Crystal	System	Method	Remark	Result
amorphous SiO2 with 4.1 OH per nm²	reaction O-[C3H9Si]* + SiH2I2 → O-SiH2I* + [C3H9Si]I at a full inhibitor layer of (dimethylamino)trimethylsilane (bound by SiMe3(NMe2) + H* → SiC3H9* + C2H7N; 2.8 per nm²), 1.45 nm² cell, gas at 10 Pa	transition-state theory on rev-vdW-DF2//r2SCAN+rVV10	not checked against measurements; one patch of a glass that a learned potential made; the slab has a lower form; with estimated vibrations	log10 of the rate constant from the adsorbed state in s⁻¹ at 400 °C -4.5
OH-terminated monoclinic HfO2(-111) (2.3 terminal and 2.3 bridging OH nm⁻²)	(cyclopentadienyl)tris(dimethylamido)hafnium adsorbed, lateral cell area 1.31 nm², under 10 Pa of gas	transition-state theory on rev-vdW-DF2//r2SCAN+rVV10	not checked against measurements	log10 of the equilibrium site occupancy (fraction of sites) by the intact molecule at 250 °C, neglecting reactions -9.3
TiN(111) fully covered by NH groups sitting where the next N atoms would be	reaction Ru(dmbd)(CO)3 → Ru(dmbd)(CO)2* + CO (Ru(dmbd)(CO)3 = tricarbonyl(2,3-dimethylbutadiene)ruthenium), lateral cell area 0.93 nm², under 10 Pa of gas	transition-state theory on rev-vdW-DF2//r2SCAN+rVV10	not checked against measurements; a product has no bond to the surface, and might desorb	−kB d ln k_des/d(1/T) of the gaseous product at 250 °C 0.11 eV; 250 °C desorption rate constant of the gaseous product, as log10(k/s⁻¹) 12.8
clean (110) facet of W	reaction LaCp3 → C15H14La* + H* (by C-H scission; LaCp3 = tris(cyclopentadienyl)lanthanum) at a full inhibitor layer of aniline (bound by aniline → C6H6N* + ½ H2; 2.7 per nm²), less one molecule per cell,, 1.48 nm² periodic slab model	r2SCAN+rVV10	-	reacting C···H separation at the transition state 1.48 Å; reacting H···W separation at the transition state 1.85 Å; reacting C···W separation at the transition state 2.22 Å
clean (0001) facet of Ru	tris(acetylacetonato)rhodium adsorbed on a full inhibitor layer of (dimethylamino)trimethylsilane (bound by SiMe3(NMe2) → SiC5H14N* + ½ H2; 1.9 per nm²), less one molecule per cell,, 1.57 nm² periodic slab model	rev-vdW-DF2//r2SCAN+rVV10	not checked against measurements	molecular adsorption energy (negative if bound) -1.41 eV
Si0.5Ge0.5(100)(2×1) at 1 ML H coverage (one H on each dimer atom)	reaction MoOCl4 → MoOCl3* + Cl* (opening one of the surface's Si-Ge bonds), 1.22 nm² periodic slab model	HSE06-D3(BJ)//r2SCAN+rVV10	r2SCAN+rVV10 missed its lab check on barriers; a lower path may exist; a spin crossing wasn't calculated; a structure isn't fully relaxed; its electronic state is in doubt; one random arrangement of the alloy; other bonds change too	apparent barrier (transition state vs. separated reactants) -0.24 eV
hydroxylated h-La2O3(0001) with 10.0 OH nm⁻²	HfCl4 adsorbed on a full inhibitor layer of aniline (bound by aniline + OH* → C6H6N* + H2O; 3.3 per nm²), 1.20 nm² periodic slab model	r2SCAN+rVV10	the slab has a lower form; the surface has many forms, and lower ones may exist	shortest hafnium–carbon distance, from the molecule to an inhibitor 2.54 Å; height of the precursor's Hf relative to the undisturbed layer's topmost non-H atom -0.7 Å; Q_Bader(adsorbate) -0.26 e
clean (111) facet of Cu	tetrakis(dimethylamido)hafnium adsorbed on a full inhibitor layer of isopropanol (bound by iPrOH → C3H7O* + ½ H2; 3.4 per nm²), less one molecule per cell,, 1.48 nm² periodic slab model	r2SCAN+rVV10	not checked against measurements	molecular adsorption energy (negative if bound) -0.99 eV
amorphous WO3 with 4.1 OH per nm² (a model of tungsten's native oxide), carrying the product of O-H* + Mo(cht)(CO)3 → O-Mo(CO)3(cht·H)*	reaction Mo(CO)3(cht·H)* + H2 → MoH(CO)3* + cht·H2, lateral cell area 1.46 nm², under 10 Pa of gas	transition-state theory on rev-vdW-DF2//r2SCAN+rVV10	not checked against measurements; a higher saddle may lie on the way; one patch of a glass that a learned potential made; other bonds change too; the precursor's own reaction is doubtful	log10 of the backward rate constant (s⁻¹) at 250 °C 1.1
bare CoSi2(111), ending in a Si-Co-Si trilayer	MoF6 adsorbed, 1.10 nm² cell	transition-state theory on rev-vdW-DF2//r2SCAN+rVV10	not checked against measurements; includes a rearrangement of the surface; the adsorbed molecule has a nearly broken bond	molecular desorption activation energy from the local Arrhenius slope at 250 °C 1.43 eV; base-10 logarithm of the rate constant for desorption of the intact molecule in s⁻¹ at 150 °C -0.9; base-10 logarithm of the rate constant for desorption of the intact molecule in s⁻¹ at 250 °C 2.4; base-10 logarithm of the rate constant for desorption of the intact molecule in s⁻¹ at 350 °C 4.6; base-10 logarithm of the rate constant for desorption of the intact molecule in s⁻¹ at 450 °C 6.1
hydroxylated wurtzite ZnO(0001) (5.6 bridging OH/nm²)	reaction O-[C3H9Si]* + HfCl4 → O-HfCl3* + [C3H9Si]Cl at a full inhibitor layer of (dimethylamino)trimethylsilane (bound by SiMe3(NMe2) + H* → SiC3H9* + C2H7N; 2.8 per nm²), less one molecule per cell,, 1.44 nm² periodic slab model	r2SCAN+rVV10	not checked against measurements; other bonds change too; the polar slab has an unscreened field	energy change of reaction from isolated reactants to adsorbed products -1.69 eV; overall reaction energy, separated reactants to separated products -1.55 eV
clean (110) facet of Mo	bis(acetylacetonato)dioxomolybdenum adsorbed on a full inhibitor layer of (dimethylamino)trimethylsilane (bound by SiMe3(NMe2) → SiC5H14N* + ½ H2; 2.0 per nm²), 1.54 nm² periodic slab model	r2SCAN+rVV10	the inhibitors move aside, over an unknown barrier	closest Mo···Mo contact between the adsorbed molecule and the surface 2.47 Å
bare TiC(100)	reaction Ru(EtCp)2 → C14H17Ru* + H* (by C-H scission; Ru(EtCp)2 = bis(ethylcyclopentadienyl)ruthenium), 1.21 nm² cell	r2SCAN+rVV10	crowded by its periodic images	Bader partial charge on the reacting Ti atom in the transition-state structure 1.82 e; Bader partial charge on the reacting C atom in the transition-state structure -0.44 e; Bader partial charge on the reacting H atom in the transition-state structure 0.20 e
disordered RuO2 layer on Ru(0001), with 3.8 OH per nm² (a model of ruthenium's native oxide)	reaction Ru(tmm)(CO)3 → Ru(tmm)(CO)2* + CO (Ru(tmm)(CO)3 = tricarbonyl(trimethylenemethane)ruthenium), 1.57 nm² cell, gas at 10 Pa	transition-state theory on r2SCAN+rVV10	this method missed its lab check on sticking probabilities; includes a change of the surface's moments; one patch of a glass that a learned potential made; other bonds change too; the adsorbed molecule has a nearly broken bond	log10 of the attempt frequency for reaction from the adsorbed state in s⁻¹ at 250 °C 14.9; log10 of the rate constant from the adsorbed state in s⁻¹ at 250 °C 0.8
Si(110) surface with each topmost Si atom capped by one hydrogen atom	reaction Si-H* + Si3H8 → Si-SiH3* + SiH3(SiH3), lateral cell area 1.25 nm², under 10 Pa of gas	transition-state theory on HSE06-D3(BJ)//r2SCAN+rVV10	r2SCAN+rVV10 missed its lab check on sticking probabilities	log10(net TOF / s⁻¹) at 150 °C, without competing reactions -23.0; log10(net TOF / s⁻¹) at 250 °C, without competing reactions -18.7; log10(net TOF / s⁻¹) at 350 °C, without competing reactions -15.8; log10(net TOF / s⁻¹) at 450 °C, without competing reactions -13.6
clean (111) facet of Pt	reaction C5H7O2* + H2 → Hacac + H* at a full inhibitor layer of acetylacetone (enol) (bound by Hacac → C5H7O2* + ½ H2; 2.4 per nm²), 1.67 nm² periodic slab model	r2SCAN+rVV10	this method missed its lab check on layers' densities and losses; the saddle may be that of another motion	activation energy Ea referenced to the adsorbed state 0.32 eV; apparent barrier (transition state vs. separated reactants) 0.26 eV; greatest barrier out of a local minimum on the reaction path 1.00 eV
model of the native oxide film on cobalt, wurtzite CoO(0001) with bridging OH at a surface density of 5.7 nm⁻²	reaction O-[C3H9Si]* + HfCl4 → O-HfCl3* + [C3H9Si]Cl at a full inhibitor layer of (dimethylamino)trimethylsilane (bound by SiMe3(NMe2) + H* → SiC3H9* + C2H7N; 2.8 per nm²), 1.40 nm² periodic slab model	HSE06-D3(BJ)//r2SCAN+rVV10	not checked against measurements; other bonds change too	overall reaction energy, separated reactants to separated products -1.42 eV
NiSi(010) (bare, space group Pnma, shortest axis b)	reaction [C4H9S]* + Ru(EtCp)2 → EtCp* + [C4H9S]Ru(EtCp) (Ru(EtCp)2 = bis(ethylcyclopentadienyl)ruthenium) at a full inhibitor layer of butanethiol (bound by BuSH → C4H9S* + H*; 4.4 per nm²), less one molecule per cell,, lateral cell area 1.13 nm², under 10 Pa of gas	transition-state theory on rev-vdW-DF2//r2SCAN+rVV10	not checked against measurements; from a constrained structure, not a true saddle; the reference layer relaxed to a lower form; the slab has a lower form; with estimated vibrations	Arrhenius activation energy for reaction from the adsorbed state (250 °C) 3.46 eV; log10 of the rate constant from the adsorbed state in s⁻¹ at 250 °C -20.3; log10 of the reactive uptake coefficient at 250 °C -34.1
amorphous MoO3 with 4.1 × 10¹⁴ OH/cm² (model of Mo native oxide)	reaction Ru(tmm)(CO)3 → Ru(tmm)(CO)2* + CO (Ru(tmm)(CO)3 = tricarbonyl(trimethylenemethane)ruthenium), lateral cell area 1.46 nm², under 10 Pa of gas	transition-state theory on HSE06-D3(BJ)//r2SCAN+rVV10	r2SCAN+rVV10 missed its lab check on sticking probabilities; an approximate top, which may be no true saddle; its electronic state is in doubt; one patch of a glass that a learned potential made	log10 of the rate constant from the adsorbed state in s⁻¹ at 250 °C -2.9
pristine Ge(100) with tilted dimers in a p(2×2) arrangement	reaction PH2(tBu) → PH2* + tBu* (PH2(tBu) = (tert-butyl)phosphine), lateral cell area 1.28 nm², under 10 Pa of gas	transition-state theory on optB88-vdW//r2SCAN+rVV10	r2SCAN+rVV10 missed its lab check on sticking probabilities; a higher saddle may lie on the way; a lower path may exist; a structure isn't fully relaxed; an approximate top, which may be no true saddle; the product may have a lower form; with estimated vibrations	log10(net TOF / s⁻¹) at 150 °C, without competing reactions -9.1; log10(net TOF / s⁻¹) at 250 °C, without competing reactions -5.9; log10(net TOF / s⁻¹) at 350 °C, without competing reactions -4.9; log10(net TOF / s⁻¹) at 450 °C, without competing reactions -4.3
amorphous Al2O3 with 7.2 OH per nm²	MoO2Cl2 adsorbed on a full inhibitor layer of pinacolborane (bound by HBpin + H* → BC6H12O2* + H2; 2.7 per nm²), 1.11 nm² cell	optB88-vdW//r2SCAN+rVV10	not checked against measurements; one patch of a glass that a learned potential made; the slab has a lower form	molecular adsorption energy (negative if bound) -0.76 eV
β-Si3N4(0001) with 6.0 OH and 6.0 NH per nm², carrying the product of O-H* + RuCp2 → O-Ru(C5H5)* + CpH	H2 adsorbed, lateral cell area 1.50 nm², under 10 Pa of gas	transition-state theory on ωB97M-V//r2SCAN+rVV10	not checked against measurements; the slab has a lower form	log10 of the equilibrium site occupancy (fraction of sites) by the intact molecule at 250 °C, neglecting reactions -5.6
clean W(110) vs. a-Si3N4, σ(NH2) = 4.3 nm⁻², σ(NH) = 4.3 nm⁻²	initial uptake of triisobutylaluminium with no inhibitor, at 10 Pa precursor	transition-state theory on r2SCAN+rVV10 (no better than guessing on published processes)	this method missed its lab check on sticking probabilities; first steps on ideal surfaces, not a film's selectivity; one patch of a glass that a learned potential made; the limits are for a further step that takes 1 s or no time; the slab has a lower form; this approach missed its lab check on selectivity; uptake on Si3N4 is rough; uptake on W(110) may be too high	lower limit of log_10[R_uptake(W(110))/R_uptake(Si3N4)] at 250 °C 0.0; upper bound on log10 of the uptake-rate ratio, W(110) to Si3N4, at 250 °C 1.4
clean (111) facet of Rh	reaction MoO2Cl2 → MoO2Cl* + Cl* at a full inhibitor layer of butanethiol (bound by BuSH → C4H9S* + ½ H2; 7.0 per nm²), less one molecule per cell,, lateral cell area 0.99 nm², under 10 Pa of gas	transition-state theory on optB88-vdW//r2SCAN+rVV10	not checked against measurements; its electronic state is in doubt; r2SCAN+rVV10's magnetism here may be an artefact; the product can fall back, so it assumes a further step that takes 1 s; the reference layer relaxed to a lower form; with estimated vibrations	log10(net TOF / s⁻¹) at 250 °C, without competing reactions -25.5; log10(net TOF / s⁻¹) at 400 °C, without competing reactions -22.7; log10(net TOF / s⁻¹) at 550 °C, without competing reactions -21.0